InSbTeSe2, two-dimensional structure by PET-OMat-S (machine-learned potential) -> mixing enthalpy ΔH_mix with respect to InSbSe3 and InSbTe3 in the same 2D structure 1.770 meV per atom
Li2AgAuO2 (Fmmm) by DFT (PBEsol) (remark: doubtful) -> orientationally averaged effective hole mass (harmonic average) 3.734 m_0
Hf3Zr2N5 (R-3m) by r2SCAN+SOC -> mean density of states in a window of roughly ±0.4 eV centred on EF 0.303 states/eV per atom
AuCuSn2, (10-10)-oriented film, roughly 7 Å in thickness, outermost Sn sites occupied by Sb by DFT (PBEsol) -> calculated VBM–CBM gap 0.0 eV
trigonal MoP (P3m1), Te replacing P, -0.8% biaxial strain in the (0001) plane, 1/18 doping by WC (remark: doubtful: it includes the strain energy of another functional's geometry) -> energy of substitution 3.4 eV
cubic perovskite BaZrO3, Hf replacing Zr, 1 out of 7 by DFT-LDA -> length of lattice vector a 4.156 Å, mean distance between the dopant and its 6 nearest neighbours 2.063 Å, ΔV/V (per-atom volumes) -0.351 %
Ru, (10-10)-oriented surface, 14.0 Å thin film by DFT (r2SCAN) -> surface energy 3.3 J m-2
triclinic InGaSc2Al4O12 (P-1) by DFT (PBE) -> electron effective mass m* 0.37 m_0
Si3GeC2O4 (C2), sheet, 1 layer by r2SCAN+D3(BJ) -> mean nearest-neighbour distance 1.718 Å, thickness between the outermost atoms 3.896 Å, length of lattice vector a 5.925 Å, lattice constant b 5.964 Å
rhombohedral Ge2BiSbTe5 (R3m), Sc replacing Bi, 1 out of 4 by r2SCAN+rVV10 -> energy of substitution -2.8 eV
AlN by LAK -> calculated widest band gap in the vicinity of the Fermi level 5.353 eV, calculated energy of the lowest unoccupied state relative to the highest occupied state 5.353 eV [measured: band gap 6.2 eV (wurtzite, 298 K)]
hcp Al (P6_3/mmc), (0001)-oriented surface, 7.0 Å thin film by DFT (PBE) -> surface energy 0.7 J m-2 [measured: Al (Fm-3m): mean surface energy 1.08 J/m² (at the melting point)]